DFT results

formula, symmetry, functional, formation enthalpy [eV atom⁻¹]
Ni3O2(BO3), Pbam, DFT-HSE06, -1.7